When HfIr₃ in No. 221 is calculated with r²SCAN, the hafnium electric field gradient (Vzz) is 0.00 ×10²¹ V/m².